| Formula | Symmetry | Case | Theory | Scalar surface stress ½ Tr f (positive if tensile) [N/m] |
|---|---|---|---|---|
| monoclinic KSbS2 | #15 | (010) slab, K termination above Sb | r²SCAN+rVV10 | 0.2 |